Computed values

With r²SCAN+rVV10, we obtain for Ag2SnSSe2 (Cmc21) a formation energy of -0.3 eV atom⁻¹. With PBEsol, we obtain for Mg$_{3}$Y$_{3}$PtPd$_{2}$ (#189) a formation energy of -0.8 eV atom⁻¹. Calculations on ScBi$_{2}$AlO$_{6}$ (#14) with r2SCAN yield a calculated bandgap energy of 3.1 eV. Calculations on the (010) surface of TaNb2Mo3 (Cmmm) (9.2 Å film) with PBEsol yield a surface formation energy of 2.7 J/m^2. Calculations on a (100) slab of Sc$_{2}$Cu$_{2}$Sn (#127) (3.5 Å film) with HSE06 yield a DOS near E$_{F}$ (about ±0.2 eV) of 0.669 states/eV per atom. Calculations on Sr6SeTe5 (C2/m) with MACE-MPA-0 (machine-learned potential) yield a bulk modulus B of 35 GPa. With rev-vdW-DF2, we obtain for Sn$_{2}$Te$_{3}$ (#12) a mean atomic volume of 32 Å³/atom. Calculations on Cl substituting for S (4-fold site) in V3S4 (P63/m) (6.25% Cl) with r2SCAN yield a unit-cell parameter a of 9.149 Å, a cell length c of 3.222 Å, an average distance from the dopant site to its 4 nearest neighbors of 2.496 Å and a volume change per atom of 0.573 %. Calculations on the (10-10) surface of CoPt5 (P-62m) (8.2 Å film) with HISS yield a workfunction of 4.9 eV. With vdW-DF3-opt1, we obtain for Cd on the Al site (site 2 of 3) in La$_{2}$PtCu$_{3}$Al$_{4}$ (#115) (1 in 16) a DOS near E$_{F}$ (about ±0.4 eV) of 0.664 states/eV per atom. Calculations on Al on the Ga site in hexagonal InGaO$_{3}$ (7.14% Al) with HSE06 yield a unit-cell parameter a of 3.312 Å, a cell length c of 12.03 Å, an average distance from the dopant site to its 5 nearest neighbors of 1.874 Å and a volume change per atom of -0.418 %. With HSE06, we obtain for CsBrCl2 (P63/mmc) a mean atomic volume of 52 Å³/atom. With HSE06, we obtain for TaPt8 (I4/mmm) a DOS near E$_{F}$ (about ±0.2 eV) of 0.665 states/eV per atom. Calculations on a neutral vacant K site (9-fold site) in K$_{7}$NbAs$_{4}$ (#31) (24-atom cell) with r2SCAN yield a total spin moment m$_{s}$ of the cell of 1 μB and a highest spin magnetic moment among all atomic sites of 0.187 μB. With BEEF-vdW, we obtain for Br substituting for O in Cs4RuO4 (I4/m) (1 in 16) (remark: not the ground state; doubtful: the moment doesn't fit the electron count, so bands are partly filled on this k-mesh) a total spin moment m$_{s}$ of the cell of 7.64 μB and a highest spin magnetic moment among all atomic sites of 1.390 μB. With r2SCAN, we obtain for Ba$_{3}$Cu$_{4}$Sb$_{4}$ (#12) a unit-cell parameter a of 26.89 Å, a b-axis lattice constant of 4.606 Å, a cell length c of 4.836 Å, a crystal density of 6.499 g/cm³, an average nearest-neighbor distance ⟨d$_{NN}$⟩ of 2.830 Å and a conventional unit-cell parameter β of 100.3 deg. With HSEsol, we obtain for a (100) slab of CaCu$_{2}$Zn$_{2}$ (#139) (6.2 Å film) a calculated bandgap energy of 0.0 eV. Calculations on HfSeH2 (R-3m) with LDA yield a hole eff. mass (directional harmonic avg.) of 1.244 m0. With HSE06, we obtain for a neutral Mg-on-In antisite (site 2 of 5) in MgLa3In12 (P4/mmm) (32-atom cell, from the pure elements) (remark: doubtful: it includes the strain energy of another functional's geometry) a formation energy E$_{f}$ of -0.1 eV. Calculations on a (110) slab of LaYAl$_{2}$ (#123) (10.3 Å film) with PBEsol yield a DOS near E$_{F}$ (about ±0.2 eV) of 0.634 states/eV per atom. With PBEsol, we obtain for MgTiAuAg (F-43m) a bulk modulus B of 118 GPa. Calculations on ZnAg$_{2}$SiS$_{4}$ (#42) with PBEsol yield a mean atomic volume of 20 Å³/atom. With vdW-DF2, we obtain for Ca on the La site in LaRu$_{4}$B$_{4}$ (#86) (1 in 4) a substitution energy E$_{sub}$ of 0.7 eV. Calculations on Ta$_{3}$WMo$_{2}$ (#65) with r2SCAN yield a calculated bandgap energy of 0.0 eV. With HSE06, we obtain for a (010) slab of MgGa$_{2}$GeO$_{6}$ (#15) (10.4 Å film) a conduction band minimum below the vacuum level of 5.0 eV. With r2SCAN, we obtain for Pb on the Ga site in Zn$_{3}$GaO$_{4}$ (#121) (1 in 4) a unit-cell parameter a of 4.643 Å, a cell length c of 9.266 Å, an average distance from the dopant site to its 4 nearest neighbors of 2.360 Å and a volume change per atom of 2.947 %. With PET-OMat-S (machine-learned potential), we obtain for ordered CdTe$_{0.5}$S$_{0.25}$Se$_{0.25}$ (#8) a formation energy of -0.5 eV atom⁻¹. With r²SCAN+D3(BJ), we obtain for a sheet of ScInS3 (P21/m) (1 layer) a hole eff. mass (directional harmonic avg.) of 0.462 m0. Calculations on a (001) slab of NpSi (#63) (17.0 Å film) with PBEsol yield a workfunction of 4.2 eV. With HSE06, we obtain for a (10$\bar{1}$1) slab of Pt$_{2}$Sn$_{5}$ (#166) (11.7 Å film) a calculated bandgap energy of 0.0 eV. With MACE-MPA-0+D3(BJ) (machine-learned potential), we obtain for the neutral O interstitial in ordered In$_{0.5}$Ga$_{0.5}$P$_{0.75}$As$_{0.25}$ (#42) (32-atom cell, from the pure elements) a formation energy E$_{f}$ of -1.7 eV. With BEEF-vdW, we obtain for Cu on the Ni site (site 3 of 4) in Fe$_{3}$CoNi$_{4}$ (#160) (25% Cu) a DOS near E$_{F}$ (about ±0.4 eV) of 1.090 states/eV per atom, a near-E$_{F}$ spin polarization of -35.30 %, a total spin moment m$_{s}$ of the cell of 10.61 μB and a highest spin magnetic moment among all atomic sites of 2.525 μB.